First-principles data

formula, system, functional, remark, result
vacuum-separated HfO2 (011) slab containing 7 cation layers and constructed from the monoclinic structure (space group P21/c), bare, HSE06 on r2SCAN+rVV10 geometries, this method missed its lab check; the k-mesh can miss a band edge, ionisation energy I from bulk E_v at the face with higher E_vac 7.54 eV; bulk-referenced IP of the surface with the lower vacuum energy 7.03 eV
"freestanding (010)-oriented ZrO2 thin film 6 cation layers thick, cut from the ferroelectric orthorhombic Pca2_1 phase", "polar axis c, in-plane lattice relaxed, with areas as cut, bare", HSE06 on r2SCAN+rVV10 geometries, this method missed its lab check; the k-mesh can miss a band edge, ionisation energy I from bulk E_v (mean of top and bottom faces) 8.53 eV
vacuum-separated Hf0.5Zr0.5O2 (001) slab containing 8 cation planes and constructed from the tetragonal structure (space group P42/nmc), "indexed on a 3.6 × 3.6 × 5.2 Å cell, Hf and Zr in alternate planes, bare", one-shot HSE06 on r2SCAN+rVV10 orbitals and geometries, this method missed its lab check; the k-mesh can miss a band edge, ionisation energy I from bulk E_v (mean of top and bottom faces) 8.97 eV
"freestanding (11-20)-oriented α-Ga2O3 (corundum structure, R-3c) film 6 cation layers thick", "indexed on a 5.0 × 5.0 × 13.4 Å cell, bare", r2SCAN+rVV10, the same calculation in HSE06 missed its lab check; the k-mesh can miss a band edge, ionisation energy I from bulk E_v (mean of top and bottom faces) 8.35 eV
freestanding anatase-phase (I41/amd) TiO2 nanosheet with (001) faces and 8 cation layers, bare, one-shot HSE06 on r2SCAN+rVV10 orbitals and geometries, not checked against measurements; the k-mesh can miss a band edge, ionisation energy I (mean of top and bottom faces) 7.51 eV